{"formula": "Ba2Mg2Au2SiGe3", "sg": "C2", "xc": "MS2", "remark": "doubtful: it includes the strain energy of another functional's geometry", "energy of mixing from BaMgAuSi2 and BaMgAuGe2 in the I-4m2 structure [meV/atom]": 3.141}